{"formula": "CrRbSe₂", "sg": "R-3m", "case": "same cell size and shape as CsCrSe₂", "xc": "HSE06", "net magnetic moment μ [μ_B/atom]": 0.75}
{"formula": "ordered Ta₀.₅Nb₀.₅MnNi₂", "sg": "P4/mmm", "case": "+1% axial strain along [001] at fixed cross-section", "xc": "PBEsol", "net magnetic moment μ [μ_B/atom]": 0.58}
{"formula": "CoCr₃", "sg": "Pm-3n", "xc": "PBEsol", "net magnetic moment μ [μ_B/atom]": 0.33}
{"formula": "CoAuNa₂O₄", "sg": "Pm", "case": "8 GPa", "xc": "DD-r2SCANH", "net magnetic moment μ [μ_B/atom]": 0.00}
{"formula": "Zr2VAl3", "sg": "R-3m", "case": "spins alternating (10-10) planes", "xc": "LDA", "net magnetic moment μ [μ_B/atom]": 0.00}
{"formula": "RbErS2", "sg": "R-3m", "case": "+2% uniaxial strain along [1-100], other dimensions held", "xc": "PBEsol", "net magnetic moment μ [μ_B/atom]": 0.75}
{"formula": "Ba2OsAs2", "sg": "I4/mmm", "xc": "PBEsol", "net magnetic moment μ [μ_B/atom]": 0.05}
{"formula": "Mg₃Co₄Ge", "sg": "P4/mmm", "case": "10 GPa", "xc": "PBEsol", "remark": "doubtful", "net magnetic moment μ [μ_B/atom]": 0.10}